Calculated properties

When Ag₂Pd₆Mg (P4₂/mnm) is calculated with DFT (r2SCAN), the resistivity times mean free path along worst axis is 13.0 ×10⁻¹⁶ Ω m².

When SnIn₂Sr₈ (C2/m) is calculated with DFT (r2SCAN), the resistivity times mean free path along worst axis is 90.7 ×10⁻¹⁶ Ω m² and the spin polarisation of current is 86 %.

When RhZr₂Mg (P4mm) is calculated with DFT (r2SCAN), the resistivity times mean free path along worst axis is 24.3 ×10⁻¹⁶ Ω m².

When La₆GeSb₂Se₃ (C2/m) is calculated with r2SCAN+rVV10, the resistivity times mean free path along worst axis is 29.1 ×10⁻¹⁶ Ω m².

We ran DFT (r2SCAN) on Sc3Ga2 (I4/mcm) and found that its resistivity times mean free path along worst axis is 132 ×10⁻¹⁶ Ω m² and its spin polarisation of current is -8 %.

We ran DFT (r2SCAN) on Sn₂Pt₄Ca (P4₂/mnm) and found that its resistivity times mean free path along worst axis is 30.1 ×10⁻¹⁶ Ω m².

When SnCuPt₃ (C2/c) is calculated with DFT (r2SCAN), the resistivity times mean free path along worst axis is 13.2 ×10⁻¹⁶ Ω m².

We ran DFT (r2SCAN) on Ag₁₂Pd₅Sr₂ (R-3m) and found that its resistivity times mean free path along worst axis is 20.0 ×10⁻¹⁶ Ω m².

When Hf2BN (Cmcm) is calculated with DFT (r2SCAN), the resistivity times mean free path along worst axis is 21.2 ×10⁻¹⁶ Ω m².

We ran DFT (r2SCAN) on Sc2Ru3Cu (R-3m) and found that its resistivity times mean free path along worst axis is 16.5 ×10⁻¹⁶ Ω m² and its spin polarisation of current is -13 %.

We ran DFT (r2SCAN) on CuRh₂Hf₃ (P4/mmm) and found that its resistivity times mean free path along worst axis is 43.0 ×10⁻¹⁶ Ω m².

We ran DFT (r2SCAN) on Al₂Pd₂Ca (P4/nmm) and found that its resistivity times mean free path along worst axis is 19.0 ×10⁻¹⁶ Ω m².

We ran DFT (r2SCAN) on chromium diphosphide (CrP₂) (C2/m) and found that its resistivity times mean free path along worst axis is 63.3 ×10⁻¹⁶ Ω m².

We ran DFT (r2SCAN) on FeYLa₂Sr (P4/mmm) and found that its resistivity times mean free path along worst axis is 55.4 ×10⁻¹⁶ Ω m².

We ran r2SCAN+rVV10 on NiTeS (P3m1) and found that its resistivity times mean free path along worst axis is 16.7 ×10⁻¹⁶ Ω m².

When Ni2Ta11Se8 (Pnnm) is calculated with DFT (r2SCAN), the resistivity times mean free path along worst axis is 88.8 ×10⁻¹⁶ Ω m² and the spin polarisation of current is 8 %.

We ran DFT (r2SCAN) on Nd2Re3Si5 (P4/mnc) and found that its resistivity times mean free path along worst axis is 94.8 ×10⁻¹⁶ Ω m².

When AgPd₄La₂P₃ (P-4m2) is calculated with DFT (r2SCAN), the resistivity times mean free path along worst axis is 35.7 ×10⁻¹⁶ Ω m².

We ran r2SCAN+rVV10 on Y₈Te₄SeS₃ (R-3m) and found that its resistivity times mean free path along worst axis is 108 ×10⁻¹⁶ Ω m².

When Sn₇CuZr₁₀ (P-31m) is calculated with DFT (r2SCAN), the resistivity times mean free path along worst axis is 41.8 ×10⁻¹⁶ Ω m².

When Sn₃Ba (P6₃/mmc) is calculated with DFT (r2SCAN), the resistivity times mean free path along worst axis is 52.5 ×10⁻¹⁶ Ω m².

When YCuAuGe2 (I-4m2) is calculated with DFT (r2SCAN), the resistivity times mean free path along worst axis is 22.4 ×10⁻¹⁶ Ω m².

We ran DFT (r2SCAN) on Al₂PdMg (Pnma) and found that its resistivity times mean free path along worst axis is 37.2 ×10⁻¹⁶ Ω m².

We ran DFT (r2SCAN) on ZnPt₅Mn₂ (Pbam) and found that its resistivity times mean free path along worst axis is 21.1 ×10⁻¹⁶ Ω m² and its spin polarisation of current is 40 %.